With SCAN, we obtain for YAl12 (Fm-3m) (remark: doubtful: it includes the strain energy of another functional's geometry) an E_form of 0.31 eV atom⁻¹.

With HSE06, we obtain for RhPdAs (P4/nmm) (+1.6% uniaxial strain along [100], other dimensions held) a N(E) within ~0.2 eV of EF of 0.129 states/eV per atom, an elastic strain energy of 2.797 meV atom⁻¹ and a stress along the uniaxial loading direction (positive for tension) of 3.591 GPa.

Calculations on ordered ZnS0.5Se0.5 (Pmmn) with MACE-MPA-0 (machine-learned potential) yield a volume of 17.9 Å³/atom.

With r²SCAN, we obtain for Mn2CoSi3 (Cmmm) (+4.5% uniaxial strain along [100]) (remark: doubtful) an elastic strain energy of 20.23 meV atom⁻¹.

Calculations on Fe2Pt (Fd-3m) (spins parallel) with EV93 yield a N(E) within ~0.2 eV of EF of 0.719 states/eV per atom and a maximum local spin moment of 2.522 Bohr magnetons.

Calculations on La2CdPtO6 (R-3) (+2.4% uniaxial strain along [1-100], other dimensions held) with evGW@r2SCAN yield a computed Eg (direct) of 3.978 eV.

Calculations on Ti8Pt (I4/mmm) with PBEsol yield a volume of 16.0 Å³/atom.

With MACE-MPA-0+D3(BJ) (machine-learned potential), we obtain for ordered Cd0.2Hg0.4Zn0.4Te (R3m) a Voigt–Reuss–Hill shear modulus of 14.27 GPa, an E_VRH of 38.61 GPa, a C11 of 63.55 GPa, a C12 of 37.45 GPa, a C13 of 28.27 GPa and a C33 of 80.27 GPa.

With rev-vdW-DF2, we obtain for CrSiSe3 (R-3) a volume of 21.8 Å³/atom.

With PET-OMat-S (machine-learned potential), we obtain for InGa6P4As3 (R3m) a volume of 22.9 Å³/atom.

With HSE06, we obtain for CrGeF4 (C2/c) (remark: not the ground state; doubtful: it includes the strain energy of another functional's geometry) an E_form of -2.32 eV atom⁻¹.

Calculations on ordered TiIn0.5Ga0.5 (P4/mmm) with PET-OMAD-S (machine-learned potential) yield an E_form of -0.37 eV atom⁻¹.